First-principles data

| compound | symmetry | system | theory | result |
|---|---|---|---|---|
| MnP-type CoP | - | nickel replacing cobalt, 1 in 16 | PBEsol | electronic DOS in a window of about ±0.4 eV centered on the Fermi energy 0.503 states/eV per atom |
| hexagonal Ni3Cu3Sn2 | P-6m2, no. 187 | silver replacing copper, 16.7% Ag | r2SCAN | electronic DOS in a window of about ±0.4 eV centered on the Fermi energy 0.507 states/eV per atom |
| trigonal YNaOS | P3m1, no. 156 | (11-20) facet, 8.5 Å film | r2SCAN | ionisation energy 5.01 eV |
| rhombohedral InGa2AlSb4 | R3m, no. 160 | (11-20) facet, 11.0 Å film | r2SCAN | computed bandgap 0.81 eV |
| Ga4AlP5 | Imm2 | - | PET-OMat-S (machine-learned potential) | formation energy -0.46 eV per atom |
| Hg2ZnTe3 | Imm2 | (010) surface, 6.9 Å film | r2SCAN+rVV10 | computed bandgap 1.27 eV |
| monoclinic ordered PbS0.4Se0.6 | C2/m, no. 12 | neutral sulfur vacancy defect, 30-atom cell | HSE06@PBE | computed largest Eg near the Fermi energy 0.597 eV; computed occupied-unoccupied gap 0.597 eV |
| hexagonal La2Zn6Pb3Si | P-6m2, no. 187 | - | r2SCAN | formation energy -0.06 eV per atom |